Relaxed structures from a DFT study of interstitial H near the interface of nitrided SiO2 on the polar faces of 4H-SiC

They can include metastable forms and reference structures, such as a clean host or a free molecule. Learned potentials proposed many of the starting structures, and made any amorphous part.

A periodic cell (C83H4N13O62Si122, charge +1), relaxed in r2SCAN:
284
Lattice="11.0972 0 0 -0.4268 11.089 0 -0.4669 -0.38 26.8402" pbc="T T T"
C 7.983 0.7 0.535
C 2.015 2.059 0.702
C 6.337 6.515 0.749
C 3.28 7.29 0.687
C 0.203 7.949 0.68
C 10.123 2.941 0.792
N 4.998 1.377 0.913
C 1.21 5.059 0.86
N 8.371 8.785 0.885
N 5.402 9.567 0.864
N 2.444 10.251 0.94
N 10.538 10.971 0.896
N 7.088 3.607 0.97
N 4.187 4.285 0.966
N 9.244 5.823 1.009
Si 7.101 10.008 1.242
Si 1.571 0.325 1.349
Si 9.724 1.136 1.297
Si 6.679 1.896 1.326
Si 3.744 2.587 1.328
Si 5.022 7.854 1.267
Si 1.988 8.551 1.324
Si 10.043 9.288 1.288
Si 4.133 10.756 1.348
Si 0.757 3.333 1.415
Si 8.772 4.135 1.423
Si 5.836 4.779 1.419
Si 2.938 5.519 1.415
Si 8.045 7.077 1.395
Si -0.163 6.251 1.458
C 1.573 0.379 3.246
C 9.679 1.133 3.209
C 6.704 1.847 3.227
C 3.69 2.586 3.235
C 4.99 7.773 3.193
C 1.988 8.498 3.226
C 10.122 9.239 3.207
C 7.127 10.026 3.18
C 4.138 10.733 3.243
C 0.739 3.336 3.288
C 8.822 4.088 3.301
C 5.844 4.82 3.3
C 2.877 5.566 3.29
C -0.125 6.288 3.314
C 7.975 7.057 3.276
Si 5.396 3.064 3.806
Si 8.836 10.486 3.84
Si 6.274 0.13 3.865
Si 3.281 0.866 3.877
Si 0.296 1.606 3.878
Si 8.404 2.348 3.878
Si 2.445 3.834 3.898
Si 10.542 4.563 3.917
Si 7.551 5.334 3.908
Si 4.575 6.067 3.89
Si 1.584 6.79 3.902
Si 9.688 7.54 3.9
Si 6.696 8.298 3.853
Si 3.704 9.006 3.855
Si 0.718 9.74 3.868
H 6.442 3.591 5.582
C 5.476 3.066 5.741
C 6.277 0.109 5.774
C 3.312 0.899 5.78
C 0.304 1.614 5.774
C 8.404 2.346 5.785
C 2.46 3.845 5.789
C 10.546 4.572 5.799
C 7.544 5.328 5.809
C 4.558 6.091 5.788
C 1.58 6.798 5.795
C 9.689 7.542 5.79
C 6.694 8.28 5.768
C 3.703 9.014 5.768
C 0.733 9.747 5.769
C 8.838 10.482 5.751
Si 1.586 0.381 6.398
Si 9.699 1.108 6.395
Si 6.742 1.768 6.448
Si 3.706 2.617 6.428
Si 0.735 3.338 6.409
Si 8.841 4.084 6.418
Si 2.858 5.579 6.421
Si -0.131 6.31 6.413
Si 7.987 7.066 6.423
Si 4.99 7.815 6.422
Si 2.003 8.52 6.423
Si 10.123 9.266 6.412
Si 7.14 9.986 6.408
Si 4.139 10.729 6.415
Si 5.831 4.979 6.499
C 1.591 0.375 8.277
C 9.694 1.11 8.274
C 6.708 1.861 8.312
C 3.748 2.618 8.286
C 0.741 3.345 8.286
C 8.83 4.095 8.283
C 5.844 4.834 8.333
C 2.877 5.572 8.296
C -0.133 6.316 8.288
C 7.983 7.052 8.314
C 4.993 7.788 8.312
C 2.007 8.519 8.32
C 10.123 9.268 8.305
C 7.131 9.998 8.302
C 4.141 10.734 8.309
Si -0.11 -0.099 8.94
Si 7.998 0.627 8.948
Si 2.035 2.087 8.892
Si 10.099 2.842 8.875
Si 7.141 3.595 8.945
Si 1.161 5.104 8.899
Si 9.271 5.813 8.943
Si 8.419 8.781 8.949
Si 4.999 1.367 8.951
Si 4.134 4.341 8.968
Si 6.278 6.574 8.967
Si 3.287 7.291 8.966
Si 0.294 8.029 8.958
Si 5.423 9.505 8.956
Si 2.431 10.242 8.961
C 2.05 2.079 10.749
C 10.09 2.844 10.72
C -0.104 -0.088 10.843
C 7.992 0.641 10.838
C 4.994 1.375 10.838
C 7.139 3.605 10.832
C 1.167 5.115 10.757
C 9.273 5.809 10.84
C 8.418 8.788 10.839
C 4.148 4.338 10.864
C 6.278 6.556 10.85
C 3.282 7.279 10.868
C 0.282 8.026 10.864
C 5.417 9.494 10.852
C 2.426 10.238 10.868
Si 0.736 3.344 11.164
Si 9.715 1.152 11.449
Si 1.594 0.403 11.513
Si 6.703 1.88 11.454
Si 3.707 2.609 11.477
Si 8.87 4.072 11.45
Si 5.868 4.83 11.493
Si 2.845 5.551 11.505
Si -0.118 6.286 11.502
Si 7.995 7.058 11.452
Si 4.986 7.763 11.509
Si 1.986 8.505 11.499
Si 10.123 9.29 11.488
Si 7.123 10.006 11.469
Si 4.142 10.734 11.475
C 0.738 3.336 12.886
C 9.729 1.179 13.344
C 6.687 1.893 13.318
C 8.001 7.067 13.312
C 3.691 2.619 13.38
C 8.904 4.058 13.366
C 5.907 4.84 13.401
C 2.827 5.513 13.437
C 4.971 7.732 13.425
C 1.97 8.495 13.38
C 10.116 9.322 13.394
C 7.113 10.017 13.352
C 4.14 10.721 13.361
C 1.596 0.426 13.5
C -0.125 6.262 13.452
Si 0.362 1.847 13.913
Si 8.409 2.367 13.94
Si 2.216 3.745 13.905
Si -0.371 4.392 13.916
Si 7.665 5.34 13.939
Si 3.685 8.993 13.943
Si 6.258 0.169 13.961
Si 3.337 0.896 14.021
Si 5.426 3.136 14.004
Si 9.68 7.593 13.972
Si 6.702 8.273 13.987
Si 8.808 10.562 13.959
Si 4.554 5.972 14.069
Si 1.57 6.743 14.098
Si 0.721 9.753 14.085
C 0.738 3.308 15.208
H 6.712 8.266 15.467
O 3.641 0.978 15.643
O 8.392 2.2 15.577
O 7.955 5.463 15.55
O 3.489 8.956 15.565
O 8.557 10.748 15.592
N 6.304 0.419 15.702
O 4.554 5.689 15.706
N 9.504 7.79 15.68
N 5.379 3.113 15.761
N 0.738 9.44 15.83
N 1.638 6.809 15.872
Si 7.926 0.763 16.211
Si 5.06 1.474 16.31
H 0.723 3.282 16.297
Si 2.137 8.451 16.311
Si 8.99 6.332 16.446
Si 5.015 4.505 16.747
O 10.364 5.457 16.702
Si -0.622 8.79 16.713
Si 0.616 6.267 17.189
O 6.131 5.179 17.72
O 0.033 7.696 17.733
O 7.918 0.876 17.788
O 3.916 3.941 17.838
O 8.229 6.782 17.768
O 2.597 8.432 17.835
O 9.756 9.704 17.836
O 4.909 1.528 17.924
Si 6.878 6.356 18.536
O 1.165 5.664 18.611
O 5.957 7.681 18.695
O 0.285 0.659 18.835
Si 3.997 2.602 18.766
O 2.517 2 18.981
Si 10.011 10.481 19.227
Si 7.622 0.391 19.293
O 6.03 10.345 19.336
Si 2.472 8.862 19.375
O 2.079 10.43 19.385
Si 1.724 0.748 19.581
Si 5.538 8.84 19.75
O 9.006 -0.232 19.806
O 7.437 5.814 19.944
Si 0.686 6.381 20.03
O 3.95 8.78 20.01
O 10.145 6.22 20.121
O 1.433 7.841 20.102
O 7.408 1.741 20.151
O 4.632 2.827 20.226
O -0.376 9.808 20.56
Si 8.808 5.526 20.757
O 8.93 3.898 20.876
O 6.233 8.443 21.148
O 1.415 0.866 21.182
Si 7.922 2.715 21.352
O 1.198 5.65 21.39
Si 5.131 2.622 21.745
Si 0.21 10.668 21.829
O 6.552 3.385 21.924
O 5.43 1.074 22.149
O 8.575 6.148 22.223
O 7.585 10.43 22.165
O 8.66 1.838 22.505
Si 6.6 9.206 22.506
O 10.526 0.031 22.779
O 3.986 3.122 22.758
O 1.264 9.896 22.794
Si 8.973 0.326 22.997
Si 1.296 5.782 22.991
O 5.298 9.806 23.249
O 2.355 6.919 23.44
Si 5.271 0.237 23.524
Si 7.725 6.617 23.49
O 7.33 8.169 23.465
O 1.827 4.374 23.555
O 6.392 5.71 23.663
O -0.095 6.133 23.728
O 3.712 0.228 23.872
Si 3.183 3.663 24.037
Si 2.032 10.354 24.15
O 8.627 0.014 24.57
O 4.589 7.319 24.719
O 6.132 0.866 24.771
O 4.195 4.681 24.788
Si 5.295 5.86 24.826
O 8.63 6.533 24.811
Si 2.989 7.525 24.786
O 2.568 9.058 24.935
O 1.498 0.126 25.12
O 2.644 2.535 25.071
Si 10.123 6.054 25.081
O -0.065 2.157 25.199
O 8.256 2.374 25.348
Si 7.596 0.866 25.494
O 9.981 4.473 25.462
Si 1.413 1.65 25.66
Si 9.725 2.914 25.806
O 2.512 6.701 26.116
O -0.292 7.145 26.115
O 6.135 5.85 26.206
H 0.786 4.687 26.61

A periodic cell (C83H4N13O62Si122, net moment 1 μB), relaxed in r2SCAN:
284
Lattice="11.0972 0 0 -0.4268 11.089 0 -0.4669 -0.38 26.8402" pbc="T T T"
C 7.975 0.682 0.494
C 2.019 2.06 0.705
C 3.285 7.292 0.697
C 0.212 7.948 0.685
C 10.147 2.948 0.753
C 6.335 6.529 0.756
N 4.981 1.376 0.883
N 7.061 3.635 0.914
C 1.21 5.065 0.863
N 8.373 8.79 0.883
N 5.398 9.568 0.864
N 2.447 10.247 0.94
N 10.556 10.955 0.856
N 4.177 4.29 0.971
N 9.249 5.847 0.968
Si 9.732 1.132 1.243
Si 7.099 10.008 1.235
Si 1.573 0.321 1.348
Si 6.673 1.91 1.284
Si 5.022 7.859 1.283
Si 1.991 8.552 1.332
Si 10.048 9.288 1.284
Si 3.748 2.589 1.351
Si 0.762 3.336 1.411
Si 8.768 4.141 1.361
Si 5.825 4.789 1.421
Si 2.935 5.52 1.427
Si 8.048 7.083 1.397
Si 4.132 10.763 1.351
Si -0.165 6.253 1.46
C 1.576 0.379 3.245
C 9.727 1.09 3.162
C 6.65 1.844 3.193
Si 8.407 2.354 3.208
C 4.991 7.775 3.201
C 1.989 8.498 3.232
C 10.123 9.239 3.207
C 7.127 10.035 3.181
C 4.139 10.735 3.246
C 3.707 2.593 3.255
C 0.737 3.333 3.287
C 8.837 4.135 3.252
C 5.852 4.827 3.297
C 2.877 5.566 3.297
C -0.124 6.287 3.315
C 7.977 7.059 3.277
Si 8.836 10.484 3.842
Si 6.272 0.142 3.874
Si 3.284 0.87 3.887
Si 0.301 1.603 3.881
Si 5.42 3.091 3.896
Si 2.447 3.829 3.91
Si 10.541 4.561 3.918
Si 7.552 5.33 3.917
Si 4.58 6.064 3.906
Si 1.585 6.788 3.908
Si 9.687 7.539 3.903
Si 6.698 8.301 3.858
Si 3.707 9.009 3.863
Si 0.718 9.741 3.872
H 8.364 2.353 4.963
C 6.274 0.148 5.786
C 3.285 0.875 5.788
C 0.291 1.609 5.781
C 5.431 3.093 5.793
C 2.441 3.835 5.799
C 10.539 4.57 5.805
C 7.556 5.325 5.806
C 4.578 6.065 5.797
C 1.584 6.793 5.801
C 9.685 7.541 5.795
C 6.693 8.288 5.772
C 3.708 9.007 5.776
C 0.724 9.739 5.775
C 8.833 10.489 5.758
C 8.405 2.357 6.048
Si 1.578 0.371 6.402
Si 3.72 2.602 6.415
Si 0.729 3.337 6.413
Si 5.849 4.826 6.426
Si 2.872 5.565 6.418
Si -0.131 6.309 6.414
Si 7.976 7.056 6.421
Si 4.992 7.787 6.419
Si 2.005 8.516 6.423
Si 10.116 9.261 6.414
Si 7.126 10.005 6.41
Si 4.136 10.732 6.415
Si 9.709 1.091 6.452
Si 6.667 1.854 6.483
Si 8.836 4.122 6.468
C 1.582 0.368 8.288
C 9.698 1.098 8.32
C 3.727 2.606 8.299
C 0.731 3.341 8.298
C 8.828 4.11 8.328
C 5.846 4.825 8.319
C 2.875 5.565 8.3
C -0.136 6.313 8.296
C 7.979 7.051 8.319
C 4.99 7.782 8.315
C 2.004 8.515 8.326
C 10.118 9.264 8.314
C 7.124 10.001 8.309
C 4.136 10.731 8.318
C 6.685 1.862 8.357
Si 2.029 2.083 8.898
Si 10.093 2.844 8.893
Si 1.161 5.099 8.9
Si 8.41 8.778 8.949
Si -0.111 -0.108 8.961
Si 7.982 0.63 8.96
Si 4.982 1.367 8.968
Si 7.125 3.601 8.962
Si 4.14 4.33 8.957
Si 9.268 5.821 8.96
Si 6.27 6.552 8.953
Si 3.286 7.283 8.963
Si 0.291 8.025 8.959
Si 5.417 9.5 8.955
Si 2.428 10.238 8.962
C 10.085 2.842 10.74
C 2.041 2.073 10.762
C 1.162 5.111 10.764
C 8.413 8.786 10.847
C -0.107 -0.096 10.863
C 7.986 0.637 10.854
C 4.983 1.37 10.859
C 7.135 3.604 10.854
C 4.144 4.332 10.869
C 9.271 5.813 10.858
C 6.273 6.551 10.851
C 3.278 7.275 10.873
C 0.279 8.023 10.871
C 5.412 9.49 10.858
C 2.422 10.234 10.877
Si 0.731 3.34 11.173
Si 1.59 0.399 11.521
Si 9.709 1.148 11.458
Si 6.695 1.878 11.462
Si 3.699 2.606 11.482
Si 8.864 4.072 11.46
Si 5.861 4.829 11.496
Si 2.843 5.546 11.503
Si -0.121 6.283 11.507
Si 7.987 7.056 11.456
Si 4.984 7.757 11.506
Si 1.983 8.5 11.501
Si 10.117 9.284 11.494
Si 7.117 10.003 11.473
Si 4.136 10.73 11.482
C 0.735 3.335 12.898
C 6.682 1.889 13.33
C 7.995 7.065 13.321
C 9.725 1.176 13.356
C 3.686 2.618 13.392
C 8.9 4.057 13.379
C 5.902 4.839 13.41
C 2.824 5.51 13.444
C 4.966 7.729 13.43
C 1.967 8.492 13.387
C 10.111 9.317 13.404
C 7.108 10.013 13.361
C 4.135 10.717 13.372
C 1.592 0.422 13.513
C -0.128 6.259 13.462
Si 0.358 1.845 13.922
Si 8.405 2.365 13.947
Si 2.212 3.743 13.913
Si -0.374 4.389 13.924
Si 7.66 5.337 13.945
Si 3.682 8.989 13.947
Si 6.253 0.165 13.967
Si 3.333 0.894 14.029
Si 5.421 3.134 14.007
Si 9.675 7.589 13.976
Si 6.696 8.269 13.992
Si 8.803 10.558 13.965
Si 4.55 5.971 14.071
Si 1.567 6.739 14.1
Si 0.717 9.749 14.089
C 0.735 3.307 15.219
H 6.704 8.261 15.474
O 8.389 2.197 15.587
O 7.95 5.46 15.56
O 3.488 8.95 15.572
O 8.553 10.742 15.601
N 6.3 0.415 15.711
O 3.639 0.976 15.655
O 4.553 5.692 15.714
N 9.504 7.782 15.688
N 5.377 3.112 15.768
N 0.736 9.436 15.838
N 1.635 6.804 15.879
Si 7.923 0.759 16.213
Si 5.059 1.473 16.314
H 0.719 3.281 16.308
Si 2.135 8.446 16.313
Si 8.989 6.326 16.45
Si 5.012 4.505 16.746
O 10.361 5.452 16.716
Si -0.623 8.783 16.717
Si 0.614 6.264 17.194
O 6.129 5.171 17.728
O 0.032 7.693 17.742
O 7.919 0.873 17.791
O 3.909 3.944 17.839
O 8.231 6.775 17.775
O 2.596 8.428 17.839
O 9.75 9.696 17.84
O 4.912 1.532 17.931
Si 6.878 6.35 18.538
O 1.166 5.662 18.618
O 5.957 7.676 18.692
O 0.299 0.649 18.823
Si 4 2.608 18.767
O 2.522 2 18.987
Si 10.018 10.479 19.223
Si 7.628 0.392 19.296
O 6.044 10.338 19.342
Si 2.477 8.858 19.377
O 2.092 10.429 19.392
Si 1.732 0.744 19.58
Si 5.545 8.834 19.75
O 9.021 -0.212 19.808
O 7.436 5.812 19.949
Si 0.689 6.379 20.036
O 3.957 8.777 20.01
O 7.405 1.746 20.146
O 10.147 6.221 20.125
O 1.44 7.839 20.109
O 4.635 2.848 20.224
O -0.368 9.803 20.553
Si 8.81 5.527 20.761
O 8.933 3.899 20.875
O 6.239 8.427 21.145
O 1.414 0.864 21.178
Si 7.924 2.714 21.349
O 1.2 5.647 21.394
Si 5.133 2.63 21.743
Si 0.215 10.663 21.826
O 6.557 3.386 21.925
O 5.426 1.076 22.125
O 7.586 10.424 22.142
O 8.579 6.151 22.224
O 8.666 1.829 22.49
Si 6.603 9.201 22.5
O 10.526 0.02 22.768
O 3.991 3.128 22.756
O 1.269 9.894 22.79
Si 8.973 0.315 22.983
Si 1.3 5.785 22.998
O 5.298 9.809 23.227
O 2.353 6.927 23.44
Si 5.274 0.241 23.505
Si 7.734 6.619 23.497
O 7.334 8.172 23.462
O 1.836 4.379 23.559
O 6.405 5.708 23.667
O -0.094 6.141 23.725
O 3.715 0.231 23.847
Si 3.192 3.667 24.043
Si 2.041 10.356 24.147
O 8.622 -0.009 24.547
O 6.143 0.876 24.737
O 4.595 7.324 24.682
O 4.208 4.685 24.786
Si 5.302 5.87 24.827
O 8.642 6.546 24.812
Si 2.998 7.528 24.786
O 2.584 9.064 24.927
O 1.512 0.129 25.116
O 2.66 2.533 25.068
Si 10.132 6.057 25.088
O -0.039 2.156 25.165
O 8.283 2.353 25.319
O 9.987 4.467 25.427
Si 7.601 0.854 25.477
Si 1.429 1.651 25.667
Si 9.751 2.907 25.78
O 2.536 6.706 26.117
O -0.274 7.144 26.115
O 6.134 5.886 26.206
H 0.79 4.693 26.612

A periodic cell (C83H4N13O62Si122, charge -1), relaxed in r2SCAN:
284
Lattice="11.0972 0 0 -0.4268 11.089 0 -0.4669 -0.38 26.8402" pbc="T T T"
C 7.968 0.644 0.465
C 2.024 2.056 0.705
C 10.172 2.953 0.738
C 3.286 7.292 0.704
C 0.212 7.943 0.694
C 6.329 6.539 0.763
N 4.992 1.376 0.889
N 7.032 3.66 0.876
C 1.206 5.066 0.867
N 8.375 8.781 0.885
N 5.393 9.565 0.866
N 2.444 10.245 0.941
N 10.55 10.954 0.862
N 4.165 4.291 0.972
N 9.245 5.834 0.97
Si 7.099 10.003 1.222
Si 1.559 0.316 1.346
Si 9.685 1.167 1.269
Si 6.747 1.928 1.315
Si 3.761 2.577 1.349
Si 5.021 7.864 1.292
Si 1.988 8.553 1.332
Si 10.047 9.294 1.282
Si 0.766 3.333 1.406
Si 8.752 4.072 1.382
Si 5.817 4.792 1.41
Si 2.929 5.517 1.428
Si 8.055 7.07 1.397
Si 4.136 10.776 1.35
Si -0.182 6.243 1.462
Si 8.402 2.344 3.088
C 1.579 0.376 3.249
C 9.737 1.075 3.186
C 6.633 1.84 3.224
C 4.988 7.774 3.209
C 1.987 8.495 3.235
C 10.121 9.231 3.211
C 7.126 10.035 3.18
C 4.138 10.73 3.25
C 3.702 2.592 3.258
C 0.733 3.328 3.288
C 8.835 4.137 3.273
C 5.849 4.825 3.296
C 2.874 5.564 3.3
C -0.126 6.282 3.32
C 7.973 7.056 3.281
Si 8.839 10.485 3.841
Si 6.269 0.146 3.873
Si 3.285 0.869 3.882
Si 0.295 1.595 3.881
Si 5.419 3.083 3.895
Si 2.442 3.824 3.905
Si 10.529 4.555 3.915
Si 7.555 5.321 3.913
Si 4.58 6.059 3.902
Si 1.581 6.785 3.904
Si 9.684 7.533 3.899
Si 6.699 8.302 3.853
Si 3.704 9.008 3.86
Si 0.714 9.74 3.867
H 8.381 2.359 4.95
C 6.273 0.141 5.792
C 3.285 0.873 5.79
C 0.292 1.607 5.788
C 5.427 3.094 5.8
C 2.439 3.833 5.801
C 10.539 4.566 5.81
C 7.552 5.322 5.811
C 4.575 6.063 5.799
C 1.581 6.791 5.803
C 9.683 7.537 5.797
C 6.691 8.286 5.775
C 3.706 9.005 5.779
C 0.722 9.736 5.777
C 8.831 10.484 5.765
C 8.405 2.355 6.032
Si 1.577 0.37 6.397
Si 9.703 1.093 6.442
Si 3.72 2.6 6.41
Si 0.727 3.334 6.409
Si 5.847 4.823 6.423
Si 2.87 5.562 6.412
Si -0.134 6.303 6.409
Si 7.973 7.051 6.415
Si 4.991 7.785 6.414
Si 2.002 8.514 6.418
Si 10.112 9.258 6.409
Si 7.124 10.002 6.407
Si 4.136 10.73 6.41
Si 6.673 1.854 6.469
Si 8.833 4.112 6.458
C 1.581 0.365 8.29
C 9.697 1.095 8.32
C 3.725 2.603 8.301
C 0.73 3.338 8.302
C 8.827 4.107 8.328
C 5.843 4.823 8.323
C 2.873 5.563 8.301
C -0.137 6.31 8.297
C 7.978 7.049 8.321
C 4.989 7.779 8.317
C 2.002 8.512 8.328
C 10.117 9.261 8.316
C 7.123 9.997 8.314
C 4.134 10.728 8.321
C 6.685 1.86 8.355
Si 2.028 2.08 8.895
Si 10.091 2.841 8.888
Si 1.159 5.096 8.896
Si 6.269 6.55 8.949
Si 8.408 8.775 8.946
Si -0.114 -0.111 8.955
Si 7.981 0.628 8.954
Si 4.982 1.365 8.962
Si 7.124 3.598 8.956
Si 4.139 4.328 8.952
Si 9.266 5.817 8.955
Si 3.284 7.28 8.958
Si 0.289 8.023 8.955
Si 5.416 9.497 8.951
Si 2.427 10.236 8.958
C 10.084 2.839 10.74
C 2.039 2.07 10.764
C 1.161 5.108 10.765
C 8.412 8.783 10.848
C -0.108 -0.098 10.863
C 7.984 0.635 10.854
C 4.983 1.367 10.859
C 7.133 3.601 10.853
C 4.143 4.33 10.87
C 9.27 5.81 10.858
C 6.272 6.548 10.852
C 3.277 7.272 10.873
C 0.278 8.02 10.873
C 5.41 9.488 10.86
C 2.421 10.23 10.879
Si 0.73 3.337 11.169
Si 1.589 0.396 11.516
Si 9.708 1.145 11.453
Si 6.694 1.875 11.457
Si 3.698 2.603 11.478
Si 8.863 4.069 11.454
Si 5.86 4.826 11.491
Si 2.842 5.543 11.499
Si -0.122 6.28 11.502
Si 7.986 7.053 11.453
Si 4.983 7.755 11.502
Si 1.982 8.497 11.498
Si 10.117 9.281 11.49
Si 7.116 10.001 11.469
Si 4.135 10.727 11.478
C 0.734 3.331 12.896
C 6.681 1.886 13.329
C 7.994 7.062 13.321
C 9.725 1.173 13.355
C 3.685 2.615 13.391
C 8.899 4.054 13.377
C 5.901 4.836 13.41
C 2.823 5.507 13.444
C 4.966 7.727 13.43
C 1.966 8.488 13.388
C 10.111 9.314 13.404
C 7.107 10.011 13.36
C 4.134 10.714 13.372
C 1.591 0.419 13.514
C -0.129 6.256 13.462
Si 0.357 1.842 13.919
Si 8.405 2.362 13.942
Si 2.212 3.74 13.91
Si -0.376 4.386 13.92
Si 7.659 5.334 13.941
Si 3.682 8.986 13.945
Si 6.253 0.162 13.963
Si 3.332 0.891 14.027
Si 5.421 3.131 14.003
Si 9.675 7.585 13.972
Si 6.695 8.267 13.99
Si 8.803 10.556 13.961
Si 4.55 5.969 14.068
Si 1.566 6.736 14.098
Si 0.717 9.747 14.086
C 0.733 3.304 15.217
H 6.705 8.259 15.472
O 8.388 2.195 15.584
O 7.95 5.456 15.559
O 3.488 8.946 15.571
O 8.553 10.74 15.599
N 6.3 0.412 15.709
O 3.639 0.974 15.655
O 4.554 5.691 15.713
N 9.506 7.778 15.686
N 5.378 3.11 15.766
N 0.737 9.433 15.838
N 1.633 6.8 15.88
Si 7.922 0.757 16.208
Si 5.06 1.472 16.311
H 0.718 3.279 16.307
Si 2.135 8.441 16.31
Si 8.989 6.323 16.448
Si 5.013 4.502 16.742
O 10.36 5.449 16.722
Si -0.622 8.779 16.713
Si 0.613 6.262 17.196
O 6.129 5.167 17.727
O 0.031 7.691 17.743
O 7.919 0.872 17.785
O 3.909 3.943 17.834
O 8.229 6.775 17.771
O 2.596 8.422 17.837
O 9.749 9.693 17.835
O 4.914 1.532 17.929
Si 6.878 6.347 18.535
O 1.165 5.661 18.62
O 5.954 7.672 18.683
O 0.303 0.647 18.811
Si 4.001 2.608 18.764
O 2.523 1.996 18.976
Si 10.021 10.479 19.217
Si 7.628 0.392 19.291
O 6.046 10.334 19.332
Si 2.477 8.855 19.374
O 2.095 10.426 19.382
Si 1.734 0.741 19.572
Si 5.546 8.831 19.744
O 9.024 -0.209 19.799
O 7.436 5.812 19.945
Si 0.687 6.377 20.041
O 3.958 8.776 20.004
O 7.404 1.747 20.135
O 10.144 6.221 20.121
O 1.441 7.837 20.107
O 4.631 2.851 20.22
O -0.362 9.804 20.544
Si 8.808 5.526 20.762
O 8.93 3.897 20.866
O 6.245 8.421 21.134
O 1.415 0.865 21.167
Si 7.921 2.712 21.344
O 1.194 5.647 21.398
Si 5.129 2.631 21.742
Si 0.217 10.664 21.822
O 6.555 3.389 21.913
O 5.427 1.077 22.11
O 7.59 10.417 22.12
O 8.576 6.147 22.223
O 8.662 1.822 22.476
Si 6.606 9.198 22.491
O 10.523 0.024 22.75
O 3.989 3.131 22.751
O 1.272 9.896 22.781
Si 8.968 0.309 22.977
Si 1.292 5.785 23.007
O 5.298 9.809 23.203
O 2.338 6.934 23.438
Si 5.28 0.241 23.495
Si 7.736 6.615 23.504
O 7.336 8.168 23.451
O 1.841 4.38 23.556
O 6.41 5.702 23.668
O -0.103 6.135 23.726
O 3.718 0.232 23.824
Si 3.193 3.665 24.048
Si 2.046 10.36 24.142
O 8.617 -0.033 24.528
O 4.592 7.322 24.636
O 6.155 0.874 24.714
O 4.213 4.684 24.78
Si 5.302 5.874 24.826
O 8.646 6.553 24.812
Si 3 7.53 24.782
O 2.594 9.069 24.914
O 1.517 0.13 25.104
O -0.028 2.154 25.142
O 2.665 2.526 25.061
Si 10.13 6.048 25.101
O 8.301 2.322 25.31
O 9.98 4.457 25.406
Si 7.607 0.828 25.481
Si 1.431 1.649 25.673
Si 9.762 2.896 25.781
O 2.554 6.71 26.114
O -0.268 7.137 26.116
O 6.122 5.923 26.203
H 0.786 4.693 26.616
